Calculated properties

rhombohedral Ni₃Pb₂S₂ in R3̄m, No. 166 by r2SCAN+rVV10 -> density 8.92 g/cm³, energy above competing phases -3 meV/atom, cohesive energy 4.26 eV/atom, states at Fermi level 0.48 per eV per atom [experimental value: density 8.828 g/cm³ (rhombohedral (shandite), calculated from X-ray cell)]
monoclinic Cl₄Cu₂Pd in P2₁/c, No. 14 by r2SCAN+rVV10 -> density 4.46 g/cm³, energy above competing phases 22 meV/atom, cohesive energy 3.23 eV/atom
hexagonal LuPbPt in P6̄2m, No. 189 by r2SCAN -> density 14.64 g/cm³, energy above competing phases 38 meV/atom, cohesive energy 5.16 eV/atom, states at Fermi level 0.36 per eV per atom
MgVHO2 in P4/mmm by r2SCAN -> density 3.70 g/cm³, energy above competing phases 435 meV/atom, cohesive energy 4.58 eV/atom
orthorhombic AuLa₄LiO₈ in Cmmm, No. 65 by PBE -> density 7.02 g/cm³, energy above competing phases -9 meV/atom, cohesive energy 6.06 eV/atom
Co3Fe6Ga3O16 in Pm by r2SCAN+U -> density 5.52 g/cm³, energy above competing phases 14 meV/atom
CSeZr₂ MAX phase by r2SCAN+rVV10 -> density 6.93 g/cm³, energy above competing phases -111 meV/atom, cohesive energy 7.02 eV/atom, states at Fermi level 0.165 per eV per atom
Mg3PN in Imma by r2SCAN+rVV10 -> density 2.74 g/cm³, energy above competing phases -31 meV/atom, cohesive energy 3.69 eV/atom